Calculated properties

Within OFR2, BaSnSeTe (Pmm2, #25) is found to have an effective mass of electrons of 0.43 m₀.